{"formula": "CF adsorbed on Ir(111), with a quarter layer of O in fcc hollows (2×2)", "case": "coverage 0.98 per nm², reacted: split into CO (with O from the surface, on Ir) and F (on Ir), 1 C-F bond opened", "xc": "rev-vdW-DF2", "remark": "not checked against measurements; other products may be lower", "E_ads for reactive adsorption from the gas phase (negative if exothermic) [eV]": -6.08}
{"formula": "atomic N on the stepped Mo(321) surface", "case": "1.8 N atoms/nm², most stable site", "xc": "rev-vdW-DF2", "lowest of the three N normal-mode frequencies in a rigid host [cm^-1]": 334, "vibrational wavenumber of N in the frozen host (intermediate mode of three) [cm^-1]": 451, "frequency ν of the stiffest of the three localized N modes with the host held fixed [cm^-1]": 471}
{"formula": "m-zirconia", "case": "ruthenium interstitial (Ru_i)", "xc": "DFT-r2SCAN", "remark": "this charge state isn't settled", "net atomic charge of Ru from Bader analysis, defect charge state +5 [e]": 1.99}
{"formula": "perovskite SrHfO3", "case": "(110) film at +2% biaxial strain, space group Pnma, pseudocubic axes a ≤ b, single domain at 0 K and fixed strain", "xc": "DFT-PBEsol", "remark": "not checked against measurements", "lowest principal static dielectric constant": 29.2, "intermediate principal static relative permittivity": 32.8, "highest principal value of the static permittivity tensor": 44.4}